[transition-state theory on HSE06-D3(BJ)//r2SCAN+rVV10] amorphous Si3N4 with 4.3 NH2 and 4.3 NH per nm², reaction N-H* + HfCp2Cl2 → N-Hf(C5H5)2Cl* + HCl (HfCp2Cl2 = dichlorobis(cyclopentadienyl)hafnium), 1.16 nm² cell, gas at 10 Pa (remark: r2SCAN+rVV10 missed its lab check on sticking probabilities; its edge-sharing tetrahedra may be unusually reactive; one patch of a glass that a learned potential made; the adsorbed and transition states count from slightly different forms of the surface; the adsorbed by-product has given its proton to another atom; the slab has a lower form): log₁₀ of the net reaction rate per surface site (s⁻¹) at 150 °C, side reactions ignored = -2.0, log₁₀ of the net reaction rate per surface site (s⁻¹) at 250 °C, side reactions ignored = -1.4, log₁₀ of the net reaction rate per surface site (s⁻¹) at 350 °C, side reactions ignored = -1.2, log₁₀ of the net reaction rate per surface site (s⁻¹) at 450 °C, side reactions ignored = -1.2
[transition-state theory on r2SCAN+rVV10] bare Cu(111), reaction C4H4N* + H2O → pyrrole + OH* at a full inhibitor layer of pyrrole (bound by pyrrole → C4H4N* + ½ H2; 4.0 per nm²), 1.48 nm² cell, gas at 10 Pa (remark: this method missed its lab check on layers' densities and losses; includes a rearrangement of the surface; other bonds change too; the loss may only thin the layer): log₁₀ of the net reaction rate per surface site (s⁻¹) at 150 °C, side reactions ignored = -1.5, log₁₀ of the net reaction rate per surface site (s⁻¹) at 250 °C, side reactions ignored = -0.1, log₁₀ of the net reaction rate per surface site (s⁻¹) at 350 °C, side reactions ignored = 0.8, log₁₀ of the net reaction rate per surface site (s⁻¹) at 450 °C, side reactions ignored = 1.5